Calculations on a single Cr adatom on bare TiN(111), ending in Ti with transition-state theory on rev-vdW-DF2 (remark: the same calculation in r2SCAN+rVV10 missed its lab check on barriers; the program warned about an electronic state) yield a hopping rate per path in the easiest direction at 25 °C of 2e+10 s⁻¹ and a hopping rate per path in the easiest direction at 100 °C of 5.1e+10 s⁻¹.
With transition-state theory on RPBE with r²SCAN+rVV10's prefactor, we obtain for a single Pd adatom on Mo(110) (remark: the same calculation in r2SCAN+rVV10 missed its lab check on barriers) a hopping rate per path in the easiest direction at 25 °C of 350000 s⁻¹, a hopping rate per path in the easiest direction at 100 °C of 7.5e+06 s⁻¹, a hopping rate per path in the easiest direction at 250 °C of 2.4e+08 s⁻¹ and a hopping rate per path in the easiest direction at 400 °C of 1.7e+09 s⁻¹.
Calculations on a single Al adatom on monolayer MoS2 with transition-state theory on HSE06//r²SCAN+rVV10 with r²SCAN+rVV10's prefactor (remark: the same calculation in r2SCAN+rVV10 missed its lab check on barriers; the program warned about an electronic state; only a scale, as the barrier is under 3 kT) yield a hopping rate per path in the easiest direction at 400 °C of 4.2e+11 s⁻¹.
With transition-state theory on RPBE with r²SCAN+rVV10's prefactor, we obtain for a single Pd adatom on W(110) (remark: the same calculation in r2SCAN+rVV10 missed its lab check on barriers) a hopping rate per path in the easiest direction at 25 °C of 39000 s⁻¹, a hopping rate per path in the easiest direction at 100 °C of 1.2e+06 s⁻¹, a hopping rate per path in the easiest direction at 250 °C of 6.4e+07 s⁻¹ and a hopping rate per path in the easiest direction at 400 °C of 5.7e+08 s⁻¹.